Calculated properties

Q: What does r2SCAN molecular dynamics give for one impact of a neutral 50 eV Ar atom on Cl:Si$_{0.5}$Ge$_{0.5}$(100)-2×1 with one terminal Cl on each of the two atoms of every dimer (incident along the normal, aimed at a point 0.1 Å from the middle of the widest gap between the top atoms, on a line that passes 1.85 Å from Ge 1.2 Å below the top and 0.23 Å from Ge 2.5 Å below the top, slab at 0 K) (remark: not checked against measurements; the slab is thin for this impact; one trajectory, not a mean)?
A: The final kinetic energy of the scattered Ar atom is 3.36 eV, the reflected Ar energy as a percentage of its incident energy is 6.7 %, the off-normal exit angle of the reflected Ar projectile is 10 degrees and the Ar scattering angle on reflection (0 = undeflected) is 170 degrees.

Task: estimate the PBEsol molecular dynamics result for one impact of a neutral 14 eV Ar atom on graphite(0001) (incident at 60° from the normal, on a line that passes 1.38 Å from C at the top and 1.31 Å from C at the top, slab at 0 K) (remark: not checked against measurements; one trajectory, not a mean).
Answer: final kinetic energy of the scattered Ar atom 9.61 eV and reflected Ar energy as a percentage of its incident energy 68.6 %

Q: What does PBEsol molecular dynamics give for one impact of a neutral 15 eV Ar atom on NH$_2$- and NH-containing a-Si$_3$N$_4$ in a rearranged atomic configuration (incident along the normal, aimed at a point 0.1 Å from the middle of the widest gap between the top atoms, on a line that passes 1.87 Å from H 2.1 Å below the top and 0.54 Å from N 3.1 Å below the top, slab at 0 K) (remark: not checked against measurements; one trajectory, not a mean; a learned potential made the glass)?
A: The final kinetic energy of the scattered Ar atom is 2.21 eV and the reflected Ar energy as a percentage of its incident energy is 14.7 %.

Q: What does r2SCAN molecular dynamics give for one impact of a neutral 15 eV Ar atom on pristine Ru(0001) (incident along the normal, aimed at a point 0.1 Å from the middle of the widest gap between the top atoms, on a line that passes 1.46 Å from Ru at the top and 1.58 Å from Ru at the top, slab at 0 K) (remark: not checked against measurements; one trajectory, not a mean)?
A: The final kinetic energy of the scattered Ar atom is 4.43 eV, the reflected Ar energy as a percentage of its incident energy is 29.6 %, the off-normal exit angle of the reflected Ar projectile is 0 degrees and the Ar scattering angle on reflection (0 = undeflected) is 180 degrees.

Task: estimate the r2SCAN molecular dynamics result for one impact of a neutral 25 eV Ar atom on pristine W(110) (incident along the normal, aimed at a point 0.1 Å from the middle of the widest gap between the top atoms, on a line that passes 1.57 Å from W at the top and 1.73 Å from W at the top, slab at 0 K) (remark: not checked against measurements; one trajectory, not a mean).
Answer: final kinetic energy of the scattered Ar atom 4.79 eV, reflected Ar energy as a percentage of its incident energy 19.2 %, off-normal exit angle of the reflected Ar projectile 6 degrees and Ar scattering angle on reflection (0 = undeflected) 174 degrees